DFT (LDA) gives GaSb4As5 (Cm, #8) an average electron effective mass of 0.39 m₀.